DFT results

HSE06 run on BaLa2TiO6 (No. 12) finished: computed lowest direct band-gap energy E_dir = 4.644 eV
PET-OMat-S (machine-learned potential) run on Ta3GeAs5 (No. 5) finished: B_0 = 143 GPa
rVV10 run on Re2SSe3 (P-3m1) finished: ΔE_f = -0.04 eV per atom
r2SCAN+SOC run on In6P4SbAs (Cm), -3% biaxial strain in the (010) plane finished: computed lowest direct band-gap energy E_dir = 0.336 eV
PET-OMAD-S (machine-learned potential) run on Y3InO (No. 221) finished: longitudinal wave speed c_L in a polycrystal = 4.925 km s⁻¹, transverse acoustic velocity v_T in polycrystalline form = 2.841 km s⁻¹, elastic Debye temperature θ_D = 339.8 K
mBJ run on CdZn5S3Se3 (P3m1) finished: harmonic average of the effective mass of holes over crystal directions = 0.572 mₑ
GGA-PBEsol run on Ba2Sb (Fm-3m), on the lattice of Ba2As finished: DOS near E_F (about ±0.2 eV) = 0.878 states/eV per atom, average Fermi velocity = 3.148 10⁵ m/s, direction-averaged ω_p = 2.622 eV, mean ρ_0 × λ over crystal directions = 25.86 10⁻¹⁶ Ω m²
r²SCAN run on LiHSe (No. 9) finished: V/N = 18.2 Å³ per atom